DFT (PBEsol) gives orthorhombic Ta$_{3}$AgAu$_{2}$Zn$_{6}$ (space group Cmmm) an electronic density of states near the Fermi level (within about 0.4 eV) of 0.372 states/eV per atom, a G$_{VRH}$ of 55.99 GPa, a VRH Young's modulus of 149.8 GPa, a Poisson's ratio from the Hill-averaged bulk and shear moduli of 0.338, an isotropic aggregate V$_{P}$ of 4.202 km s⁻¹ and a polycrystalline shear wave velocity of 2.081 km s⁻¹.

DFT (r2SCAN) predicts that hexagonal Nb$_{12}$AlSi$_{5}$C$_{6}$ (space group P$\bar{6}$2m) has an electronic density of states near the Fermi level (within about 0.4 eV) of 0.360 states/eV per atom.

rVV10 predicts that monoclinic C$_{14}$H$_{10}$N$_{4}$S$_{4}$ (space group C2/m) (-3.6% uniaxial strain along [001], other dimensions held) has an electronic density of states near the Fermi level (within about 0.4 eV) of 0.176 states/eV per atom, an E$_{strain}$ of 3.656 meV atom⁻¹ and an applied uniaxial stress (σ > 0 for tension) of -3.340 GPa.

DFT (PBEsol) predicts that TiMoGe (space group Pnma) (+2% uniaxial strain along [010]) has an electronic density of states near the Fermi level (within about 0.4 eV) of 0.546 states/eV per atom, an E$_{strain}$ of 2.865 meV atom⁻¹ and an applied uniaxial stress (σ > 0 for tension) of 3.030 GPa.

DFT (PBEsol) predicts that orthorhombic Ag$_{2}$InH$_{5}$ (space group Cmcm) has an electronic density of states near the Fermi level (within about 0.4 eV) of 0.122 states/eV per atom.

DFT (r2SCAN) predicts that TiTaMn4 (space group P-3m1) has an electronic density of states near the Fermi level (within about 0.4 eV) of 0.844 states/eV per atom, a spin polarisation of the electronic states near the Fermi level of 30.74 % and a largest atomic spin magnetic moment of 1.692 μB.

DFT (PBEsol) predicts that tetragonal SrMg$_{2}$Ir$_{4}$Si$_{4}$ (space group I$\bar{4}$2m) (-3% uniaxial strain along [100], other dimensions held) has an electronic density of states near the Fermi level (within about 0.4 eV) of 0.378 states/eV per atom, an E$_{strain}$ of 11.98 meV atom⁻¹ and an applied uniaxial stress (σ > 0 for tension) of -7.321 GPa.

mBEEF predicts that orthorhombic Ta$_{11}$Cr (space group Cmmm) has an electronic density of states near the Fermi level (within about 0.4 eV) of 1.256 states/eV per atom.